Compound & Symmetry & System & Functional & Result \\
\hline
monoclinic Sr3Pd7Al2 & C2/m & neutral Sr vacancy (V_Sr) (16-fold site), 36-atom supercell & DFT-PBEsol & density of states within about 0.4 eV of the Fermi level 0.377 states/eV per atom \\
monoclinic Ge5Se6 & C2/m & - & SG4 & density of states within about 0.4 eV of the Fermi level 0.411 states/eV per atom \\
rhombohedral CuCo3Ni2S8 & R3m & neutral Cu-on-Ni antisite defect (Cu_Ni) (6-fold site), 28-atom supercell & TASK & density of states within about 0.4 eV of the Fermi level 0.503 states/eV per atom \\
cubic yttrium hexaboride & Pm-3m & W incorporated on the Y sublattice (W_Y), substituted fraction x = 1/4 & rev-vdW-DF2 & density of states within about 0.4 eV of the Fermi level 0.186 states/eV per atom \\
tetragonal Ba3Mg4Zn4 & I-42m & neutral Mg-on-Zn antisite defect (Mg_Zn), 33-atom supercell & rev-vdW-DF2 & density of states within about 0.4 eV of the Fermi level 0.774 states/eV per atom \\
NbW2MoSe8 & Cm & neutral W vacancy (site 1 of 2), 24-atom cell & rVV10 & density of states within about 0.4 eV of the Fermi level 0.218 states/eV per atom \\
cubic Tl2VF6 & Fm-3m & - & DFT-PBEsol & density of states within about 0.4 eV of the Fermi level 0.462 states/eV per atom; spin polarisation near the Fermi level 99.74 %; largest spin moment on one atom 0.832 μB \\
monoclinic TaNi2S3 & P21/m & - & MS-PBEl & density of states within about 0.4 eV of the Fermi level 0.574 states/eV per atom \\
tetragonal Zr2VSi2 & P4/mbm & neutral Zr vacancy (Vac_Zr), 30-atom supercell & DFT-r2SCAN & density of states within about 0.4 eV of the Fermi level 0.691 states/eV per atom \\
Hf2Ta3Nb2C7 & R-3m & - & DFT-HSE06 & density of states within about 0.4 eV of the Fermi level 0.230 states/eV per atom \\
VCrPd14 & P4/mmm & - & DFT-r2SCAN & density of states within about 0.4 eV of the Fermi level 1.186 states/eV per atom; spin polarisation near the Fermi level 29.08 %; largest spin moment on one atom 3.341 μB \\
monoclinic ordered Sn0.4Ge0.6 & C2/c & Bi incorporated on the Sn sublattice (Bi_Sn) (next to 4 Ge), substituted fraction x = 1/12 & r²SCAN+rVV10 & density of states within about 0.4 eV of the Fermi level 0.166 states/eV per atom \\
Ti2WAl & Fm-3m & - & DFT-PBEsol & density of states within about 0.4 eV of the Fermi level 0.674 states/eV per atom \\
orthorhombic Ba2Pt4Ga3Sb & C222 & neutral Ga-on-Ba antisite defect (Ga_Ba), 30-atom supercell & DFT-HSE06 & density of states within about 0.4 eV of the Fermi level 0.345 states/eV per atom \\
tetragonal ordered IrGa0.2Al0.8 & P4/mmm & neutral Ga-on-Al antisite defect (Ga_Al) (site 2 of 2), 40-atom supercell & HSE12s & density of states within about 0.4 eV of the Fermi level 0.265 states/eV per atom \\
monoclinic Sn2HgSeTe2 & C2 & - & OFR2 & density of states within about 0.4 eV of the Fermi level 0.382 states/eV per atom \\